{"compound": "GdErO2Br2", "space_group": "P4mm", "method": "r2SCAN+rVV10", "net moment without the 4f moments of Er [μB per formula unit]": 0.00}
{"compound": "Rb3CeEr2S6", "space_group": "C2/m", "method": "r2SCAN+rVV10", "net moment without the 4f moments of Er [μB per formula unit]": 0.00}